Computed values

## GaSe, sheet
PET-OMat-S+D3(BJ) (machine-learned potential) results
lowest optical phonon frequency at Γ (imaginary shown as negative): 50.58 cm^-1